First-principles data

At the r2SCAN+rVV10 level, triclinic C₁₁H₁₃ClN₂O [P1̄, no. 2] shows a gap slope with pressure of -124 meV/GPa, a calculated gap slope with log volume of 1.69 eV, a calculated least direct gap slope with log volume of 1.67 eV and a hydrostatic bulk modulus of 13.6 GPa.

At the DFT-r2SCAN level, tetragonal Na₂ZnGeS₄ [I4̄, no. 82] shows a gap slope with pressure of 41.4 meV/GPa, a calculated gap slope with log volume of -1.30 eV, a calculated least direct gap slope with log volume of -1.30 eV and a hydrostatic bulk modulus of 31.3 GPa.

According to r2SCAN+rVV10, tetragonal Tl₃PbBr₅ [P4₁, no. 76] has a gap slope with pressure of -114 meV/GPa, a calculated gap slope with log volume of 2.64 eV, a calculated least direct gap slope with log volume of 2.53 eV and a hydrostatic bulk modulus of 23.1 GPa.

At the DFT-r2SCAN level, type-d KCuF₃ shows a gap slope with pressure of -62.4 meV/GPa, a calculated gap slope with log volume of 3.77 eV, a calculated least direct gap slope with log volume of 3.77 eV, a log moment slope with log volume of 0.09 and a hydrostatic bulk modulus of 60.4 GPa.

At the DFT-r2SCAN level, orthorhombic YCuO₃ [Pnma, no. 62] shows a gap slope with pressure of -5.1 meV/GPa, a calculated gap slope with log volume of 0.66 eV and a hydrostatic bulk modulus of 129 GPa.

According to DFT-r2SCAN, Zn3InAlO6 [R3m] has a gap slope with pressure of 16.0 meV/GPa, a calculated gap slope with log volume of -2.74 eV, a calculated least direct gap slope with log volume of -2.74 eV and a hydrostatic bulk modulus of 171 GPa.

At the DFT-r2SCAN level, tetragonal Ti₂Pt₂InSb [I4̄2d, no. 122] shows a gap slope with pressure of 6.4 meV/GPa, a calculated gap slope with log volume of -0.94 eV, a calculated least direct gap slope with log volume of -0.94 eV and a hydrostatic bulk modulus of 147 GPa.

At the r2SCAN+U level, Fe3Cr2Si3O12 [Cc] shows a gap slope with pressure of -11.1 meV/GPa, a calculated gap slope with log volume of 1.87 eV, a calculated least direct gap slope with log volume of 1.82 eV, a log moment slope with log volume of 0.02 and a hydrostatic bulk modulus of 169 GPa.